Formula & Symmetry & Method & Result \\
\hline
FeRu$_{2}$Al$_{3}$ & P4/mmm & r²SCAN & unscreened intraband plasma energy 3.91 eV; first (lowest) plasmon energy 21.59 eV; α$_{s}$ (opaque sample) 45 %; T$_{lum}$ (film thickness 10 nm) 28 %; absorptive part ε$_{2}$ of the interband dielectric function averaged from 800 to 2500 nm 28 \\
Mg4TaPt5 & P4/mmm & r²SCAN & unscreened intraband plasma energy 5.71 eV; smallest eigenvalue of the unscreened plasma frequency tensor 5.39 eV; first (lowest) plasmon energy 14.83 eV; localised surface plasmon Q factor (−ε$_{1}$/ε$_{2}$) for 633 nm light 0.53; α$_{s}$ (opaque sample) 32 %; T$_{lum}$ (film thickness 10 nm) 27 % \\
Ca$_{8}$Rh$_{3}$Au$_{2}$ & Cmmm & r²SCAN & unscreened intraband plasma energy 1.99 eV; smallest eigenvalue of the unscreened plasma frequency tensor 1.80 eV; first (lowest) plasmon energy 8.50 eV; localised surface plasmon Q factor (−ε$_{1}$/ε$_{2}$) for 633 nm light 0.61; α$_{s}$ (opaque sample) 40 %; T$_{lum}$ (film thickness 10 nm) 38 % \\
SrMg10Pd2 & Fmmm & r²SCAN & unscreened intraband plasma energy 4.70 eV; smallest eigenvalue of the unscreened plasma frequency tensor 4.47 eV; first (lowest) plasmon energy 10.02 eV; localised surface plasmon Q factor (−ε$_{1}$/ε$_{2}$) for 633 nm light 1.3; α$_{s}$ (opaque sample) 21 %; T$_{lum}$ (film thickness 10 nm) 32 % \\
Pd$_{5}$Sb$_{2}$ & C2/m & r²SCAN & unscreened intraband plasma energy 4.63 eV; smallest eigenvalue of the unscreened plasma frequency tensor 4.16 eV; first (lowest) plasmon energy 14.13 eV; localised surface plasmon Q factor (−ε$_{1}$/ε$_{2}$) for 633 nm light 0.26; α$_{s}$ (opaque sample) 38 %; T$_{lum}$ (film thickness 10 nm) 31 % \\
SrCu$_{2}$Al$_{9}$ & I4$_{1}$/amd & r²SCAN & unscreened intraband plasma energy 4.48 eV; smallest eigenvalue of the unscreened plasma frequency tensor 3.78 eV; first (lowest) plasmon energy 14.62 eV; localised surface plasmon Q factor (−ε$_{1}$/ε$_{2}$) for 633 nm light 1.0; α$_{s}$ (opaque sample) 21 %; T$_{lum}$ (film thickness 10 nm) 14 % \\
Hf$_{4}$ZrC$_{5}$ & I4/m & r²SCAN & unscreened intraband plasma energy 3.57 eV; first (lowest) plasmon energy 16.34 eV; α$_{s}$ (opaque sample) 52 %; T$_{lum}$ (film thickness 10 nm) 33 %; bandwidth of hyperbolic dispersion 0.00 eV; absorptive part ε$_{2}$ of the interband dielectric function averaged from 800 to 2500 nm 24 \\
La$_{2}$Ru$_{2}$Zn & C2/c & r²SCAN & unscreened intraband plasma energy 2.10 eV; smallest eigenvalue of the unscreened plasma frequency tensor 1.76 eV; first (lowest) plasmon energy 13.40 eV; α$_{s}$ (opaque sample) 44 %; T$_{lum}$ (film thickness 10 nm) 19 %; bandwidth of hyperbolic dispersion 0.00 eV \\
Hf$_{2}$RhGe$_{2}$ & C2/m & r²SCAN & unscreened intraband plasma energy 3.09 eV; smallest eigenvalue of the unscreened plasma frequency tensor 2.66 eV; first (lowest) plasmon energy 19.16 eV; α$_{s}$ (opaque sample) 48 %; T$_{lum}$ (film thickness 10 nm) 22 %; bandwidth of hyperbolic dispersion 0.00 eV \\
ThAuSi & P$\bar{6}$m2 & r²SCAN & unscreened intraband plasma energy 3.47 eV; smallest eigenvalue of the unscreened plasma frequency tensor 3.32 eV; first (lowest) plasmon energy 15.00 eV; interband absorption onset energy 0.56 eV; α$_{s}$ (opaque sample) 52 %; T$_{lum}$ (film thickness 10 nm) 27 % \\
Ni$_{3}$InSn$_{5}$ & P6/mmm & r²SCAN & unscreened intraband plasma energy 5.44 eV; smallest eigenvalue of the unscreened plasma frequency tensor 4.95 eV; first (lowest) plasmon energy 14.12 eV; localised surface plasmon Q factor (−ε$_{1}$/ε$_{2}$) for 633 nm light 0.74; α$_{s}$ (opaque sample) 29 %; T$_{lum}$ (film thickness 10 nm) 21 % \\
RbKAl$_{2}$Sn$_{2}$ & P4mm & r²SCAN & unscreened intraband plasma energy 2.77 eV; smallest eigenvalue of the unscreened plasma frequency tensor 0.23 eV; first (lowest) plasmon energy 10.35 eV; α$_{s}$ (opaque sample) 57 %; T$_{lum}$ (film thickness 10 nm) 20 %; bandwidth of hyperbolic dispersion 0.41 eV \\
Mg$_{2}$Pd$_{3}$Au$_{2}$ & C2/m & r²SCAN & unscreened intraband plasma energy 5.96 eV; smallest eigenvalue of the unscreened plasma frequency tensor 5.43 eV; localised surface plasmon Q factor (−ε$_{1}$/ε$_{2}$) for 633 nm light 0.44; α$_{s}$ (opaque sample) 33 %; T$_{lum}$ (film thickness 10 nm) 33 %; bandwidth of hyperbolic dispersion 0.00 eV \\
Mg$_{2}$Pd$_{4}$Pt$_{2}$P & I4/mmm & r²SCAN & unscreened intraband plasma energy 3.98 eV; smallest eigenvalue of the unscreened plasma frequency tensor 3.89 eV; first (lowest) plasmon energy 16.58 eV; localised surface plasmon Q factor (−ε$_{1}$/ε$_{2}$) for 633 nm light 0.48; α$_{s}$ (opaque sample) 39 %; T$_{lum}$ (film thickness 10 nm) 32 % \\
Ni$_{5}$ZnAl$_{4}$ & P4/mmm & r²SCAN & unscreened intraband plasma energy 6.48 eV; smallest eigenvalue of the unscreened plasma frequency tensor 6.16 eV; first (lowest) plasmon energy 17.86 eV; localised surface plasmon Q factor (−ε$_{1}$/ε$_{2}$) for 633 nm light 0.27; α$_{s}$ (opaque sample) 37 %; T$_{lum}$ (film thickness 10 nm) 45 % \\
La$_{3}$Mg$_{2}$Ag & P4/mmm & r²SCAN & unscreened intraband plasma energy 3.26 eV; smallest eigenvalue of the unscreened plasma frequency tensor 2.99 eV; first (lowest) plasmon energy 4.91 eV; optical transparency window width ΔE above the plasmon 0.00 eV; localised surface plasmon Q factor (−ε$_{1}$/ε$_{2}$) for 633 nm light 0.46; α$_{s}$ (opaque sample) 40 % \\
HfVW & Imma & r²SCAN & unscreened intraband plasma energy 4.05 eV; smallest eigenvalue of the unscreened plasma frequency tensor 3.59 eV; first (lowest) plasmon energy 9.70 eV; α$_{s}$ (opaque sample) 38 %; T$_{lum}$ (film thickness 10 nm) 12 %; bandwidth of hyperbolic dispersion 0.00 eV \\
Nb$_{6}$NiGa$_{2}$ & P$\bar{6}$2m & r²SCAN & unscreened intraband plasma energy 2.86 eV; smallest eigenvalue of the unscreened plasma frequency tensor 1.96 eV; first (lowest) plasmon energy 19.40 eV; α$_{s}$ (opaque sample) 40 %; T$_{lum}$ (film thickness 10 nm) 17 %; bandwidth of hyperbolic dispersion 0.00 eV \\
AmMg$_{3}$P$_{3}$ & P6$_{3}$/mmc & r²SCAN & unscreened intraband plasma energy 1.72 eV; smallest eigenvalue of the unscreened plasma frequency tensor 0.07 eV; first (lowest) plasmon energy 15.20 eV; α$_{s}$ (opaque sample) 73 %; T$_{lum}$ (film thickness 10 nm) 70 %; bandwidth of hyperbolic dispersion 0.12 eV \\
Ba$_{2}$Ag$_{5}$Ga$_{5}$ & Amm2 & r²SCAN & unscreened intraband plasma energy 3.03 eV; smallest eigenvalue of the unscreened plasma frequency tensor 2.77 eV; first (lowest) plasmon energy 10.42 eV; localised surface plasmon Q factor (−ε$_{1}$/ε$_{2}$) for 633 nm light 0.31; α$_{s}$ (opaque sample) 39 %; T$_{lum}$ (film thickness 10 nm) 23 % \\
Ba$_{2}$GdO$_{4}$ & I4/mmm & r²SCAN & unscreened intraband plasma energy 2.27 eV; smallest eigenvalue of the unscreened plasma frequency tensor 1.14 eV; first (lowest) plasmon energy 1.46 eV; optical transparency window width ΔE above the plasmon 0.16 eV; localised surface plasmon Q factor (−ε$_{1}$/ε$_{2}$) for 633 nm light 1.6; α$_{s}$ (opaque sample) 68 % \\
ZrTa$_{2}$Ru$_{2}$ & Cmcm & r²SCAN & unscreened intraband plasma energy 4.02 eV; smallest eigenvalue of the unscreened plasma frequency tensor 2.31 eV; first (lowest) plasmon energy 15.54 eV; α$_{s}$ (opaque sample) 41 %; T$_{lum}$ (film thickness 10 nm) 15 %; bandwidth of hyperbolic dispersion 0.00 eV \\
RhPd$_{4}$Cu$_{5}$ & P4/mmm & r²SCAN & unscreened intraband plasma energy 5.28 eV; smallest eigenvalue of the unscreened plasma frequency tensor 5.12 eV; localised surface plasmon Q factor (−ε$_{1}$/ε$_{2}$) for 633 nm light 0.39; α$_{s}$ (opaque sample) 34 %; T$_{lum}$ (film thickness 10 nm) 24 %; bandwidth of hyperbolic dispersion 0.00 eV \\
Hf7Bi & I4/mmm & r²SCAN & unscreened intraband plasma energy 2.98 eV; smallest eigenvalue of the unscreened plasma frequency tensor 2.60 eV; first (lowest) plasmon energy 16.83 eV; α$_{s}$ (opaque sample) 42 %; T$_{lum}$ (film thickness 10 nm) 24 %; bandwidth of hyperbolic dispersion 0.00 eV \\